Simulation summary

formula, system, theory, remark, "log10 of the equilibrium fractional coverage by the intact molecule, ignoring reactions (250 °C)"
methyl-functionalized amorphous SiO2 (model of SiOCH) with 2.8 Si-CH3/nm² and 1.4 OH/nm², "triethylaluminium adsorbed on a full inhibitor layer of (dimethylamino)trimethylsilane (bound by SiMe3(NMe2) + H* → SiC3H9* + C2H7N; 0.7 per nm²), 1.45 nm² cell, gas at 10 Pa", transition-state theory on r2SCAN+rVV10, not checked against measurements; one patch of a glass that a learned potential made; the slab may have a lower form; with estimated vibrations, -7.7